Computed values

self-supporting (011)-cut sheet of orthorhombic HfO2 (polar space group Pmn2_1, No. 31) made up of 5 layers of cations, indexed on a 3.4 × 5.1 × 3.8 Å cell, with 2 × (O replaced by 2 F) on each face per 43 Å² cell, faces named by its polarization as cut by one-shot HSE06 on r2SCAN+rVV10 orbitals and geometries (remark: not checked against measurements) => ΔE_bulk of the parent phase relative to the m-phase (P21/c) 136.2 meV per cation
bond scission in CHCHCHCCH* to give CHCHCCH* and CH* on the NiSi(010) facet by non-spin-polarized r2SCAN+rVV10//rev-vdW-DF2 (remark: the same calculation in rev-vdW-DF2 missed its lab check; these minima needn't be the lowest) => Ea,fwd (from the adjacent pre-TS minimum) 0.771 eV, reverse barrier height measured from the first local minimum past the saddle point 0.835 eV
ordered Ga0.25Al0.75P in P-43m, substitutional zirconium on the gallium site, alloy with ordered site occupancies by DFT-HSE06 (remark: a further charge may be stable; this method missed its lab check) => maximum stable charge state 1 e, q_min (lowest stable charge state) 0.00 e
ordered In0.25Al0.75As in P-43m, substitutional fluorine on the arsenic site, alloy with ordered site occupancies by DFT-HSE06 (remark: a further charge may be stable) => maximum stable charge state 2 e
MoO2Cl2 adsorbed on GaN(10-10), with one F on each top Ga and one H on each top N, coverage 1.01 per nm², intact by HSE06-D3//r2SCAN+rVV10 (remark: not checked against measurements; at best metastable, as a reacted form is lower in r2SCAN+rVV10) => E_ads (negative for stable adsorption) -1.16 eV
an O vacancy with added S near the interface of amorphous SiO2 on amorphous InGaZnO4, 6.4 Å into the amorphous InGaZnO4 from interface 1 by HISS (remark: one site in one model; not checked against measurements) => energy required to remove the S atom to a free neutral atom at fixed defect charge +1 3.15 eV, energy required to remove the S atom to a free neutral atom at fixed defect charge 0 4.61 eV, binding energy Eb referenced to an isolated S atom, positive for a bound state, for the Fermi level at the conduction band minimum of amorphous InGaZnO4 4.61 eV
4-atom molybdenum nucleus on the clean IrO2(110) surface, not reacted with the substrate by r2SCAN+rVV10 (remark: this method missed its lab check; may include a change of the surface itself; rests on an intact structure that is metastable against reacting with the surface; the thin slab distorts) => energy of the heaped or upright form relative to the flat-lying form 0.70 eV
Hf at the coincidence interface of Mo(110) with TiN(001), one solute atom per 0.84 nm², matched at 12:10 surface cells, rotated by 26.2°, TiN strained by -1.9% and -4.1% by DFT-r2SCAN (remark: not checked against measurements; an idealized interface, with no sites tried inside the TiN; the fracture surfaces are metastable) => ΔE_seg (free surface) for a solute moving from a bulk Mo substitutional site onto the TiN fracture surface, negative if bound 3.60 eV